CH₃CO adsorbed on the Ru (10-15) facet
functional: optB88-vdW//rev-vdW-DF2
remark: the same calculation in rev-vdW-DF2 missed its lab check
formation energy E_f with respect to gaseous CH₄, H₂O and H₂: 1.09 eV